Calculations on Hf2S (dihafnium sulfide) [P63/mmc, #194] (under biaxial strain of -0.75% in the (0001) plane) with rSCAN yield an elastic strain energy of 2.148 meV atom⁻¹ and a mean in-plane stress σ∥ (positive = tensile) of -1.877 GPa. Calculations on Au2Cu2SbSn [I4mm, #107] (+2% biaxial strain in (001), no Poisson relaxation) with r2SCAN meta-GGA (remark: doubtful) yield an elastic strain energy of 8.379 meV atom⁻¹. Calculations on Ba2BiK2Sb [P-4m2, #115] (under biaxial strain of -2.25% in the (100) plane) with r²SCAN+D3(BJ)-ATM yield an elastic strain energy of 5.300 meV atom⁻¹ and a mean in-plane stress σ∥ (positive = tensile) of -0.817 GPa. Calculations on c-boron monophosphide (under biaxial strain of -1.2% in the (111) plane) with PBEsol+D3(BJ) yield an elastic strain energy of 5.361 meV atom⁻¹ and a mean in-plane stress σ∥ (positive = tensile) of -5.938 GPa. With DFT (PBEsol), we obtain for ZnSnP2 (zinc tin diphosphide) [P-4m2, #115] (+2% biaxial strain in (001), no Poisson relaxation) an elastic strain energy of 8.520 meV atom⁻¹ and a mean in-plane stress σ∥ (positive = tensile) of 3.059 GPa. With DFT-LDA, we obtain for BrFOSn2 [Cmme, #67] (+5.4% [010]/[001] shear strain) an elastic strain energy of 3.558 meV atom⁻¹ and a shear stress of 1.134 GPa. With HSE06 hybrid DFT, we obtain for AgInSe2 (AISe) [R-3m, #166] (+1.5% biaxial strain in (11-20), no Poisson relaxation) an elastic strain energy of 4.127 meV atom⁻¹ and a mean in-plane stress σ∥ (positive = tensile) of 1.844 GPa. Calculations on wurtzite cadmium(II) selenide [P63mc, #186] (under biaxial strain of +2% in the (10-10) plane) with PBEsol+D3 yield an elastic strain energy of 4.339 meV atom⁻¹ and a mean in-plane stress σ∥ (positive = tensile) of 1.347 GPa. Calculations on Ag2CsF6Rh [R-3, #148] (+0.8% uniaxial deformation along [11-20]) with r2SCAN meta-GGA yield an elastic strain energy of 0.099 meV atom⁻¹ and a uniaxial tensile stress (negative in compression) of 0.227 GPa. Calculations on BaCaSr2Te4 [P2/m, #10] (under biaxial strain of -0.5% in the (100) plane) with r²SCAN+SOC yield an elastic strain energy of 0.350 meV atom⁻¹ and a mean in-plane stress σ∥ (positive = tensile) of -0.296 GPa. With PET-MAD-S 1.6 (machine-learned potential), we obtain for ordered Ge0.5Si0.5O2 [Cmmm, #65] (under biaxial strain of -2% in the (001) plane) an elastic strain energy of 10.37 meV atom⁻¹ and a mean in-plane stress σ∥ (positive = tensile) of -10.18 GPa. Calculations on Ni2Ga2Al [P-3m1] (+1% biaxial strain in the (0001) plane) with HSE06 hybrid DFT (remark: doubtful) yield an elastic strain energy of 2.594 meV atom⁻¹. With DFT (PBEsol), we obtain for PdSe2 (palladium diselenide) [Pbca, #61] (-1% uniaxial deformation along [100]) an elastic strain energy of 0.111 meV atom⁻¹ and a uniaxial tensile stress (negative in compression) of -0.427 GPa. Calculations on wurtzite cadmium monosulfide [P63mc, #186] (+1.5% [1-100] uniaxial strain, lateral dimensions fixed) with r2SCAN meta-GGA yield an elastic strain energy of 1.146 meV atom⁻¹ and a uniaxial tensile stress (negative in compression) of 1.260 GPa. With DFT (PBEsol), we obtain for Cd2MgO4Zn [R3m, #160] (+1.8% [0001]/[11-20] shear strain) an elastic strain energy of 0.211 meV atom⁻¹ and a shear stress of 0.270 GPa. With rigid-ion Morse (force field), we obtain for magnesium metasilicate post-perovskite (+2% uniaxial deformation along [010]) an elastic strain energy of 3.679 meV atom⁻¹ and a uniaxial tensile stress (negative in compression) of 6.725 GPa.